DFT results

Within PBEsol, diffusion of the pair of substitutional Zr and a vacancy on Si sites along the (211) twin boundary in C11b WSi2 (remark: not checked against measurements; may be too low, as the bulk's cell is small) is found to have a segregation energy from the same defect in bulk WSi2 (negative if bound) of -3.10 eV.
Within RPBE, diffusion of the pair of substitutional S and a vacancy on Si sites along the coincidence interface of tetragonal WSi2(110) with Si-terminated 3C-SiC(111) (matched at 4:9 surface cells, rotated by 0.2°, SiC strained by -1.7% and -2.5%) (remark: the same calculation in r2SCAN missed its lab check; an idealized interface) is found to have a segregation energy from the same defect in bulk WSi2 (negative if bound) of -1.35 eV.